Computed values

Within TASK, Cs2LiAgTiTe4 (P2) is found to have a calculated band-gap energy of 1.86 eV.
Within OFR2, a neutral F interstitial in Cu6CrO8 (Fm-3m) (30-atom cell) is found to have a DOS near E_F (about ±0.4 eV) of 0.372 states/eV per atom, a spin polarisation in the vicinity of the Fermi level of -1.53 %, a M_tot per cell of 4.018 μB and a maximum local spin moment of 2.267 μB.
Within hybrid DFT (HSE06), Mg3Ga (Cmcm) is found to have a calculated band-gap energy of 0.00 eV.
MnFeAl4 (P4/mmm) was studied in DFT (r2SCAN), where its magnetic moment equals 0.36 μB/atom.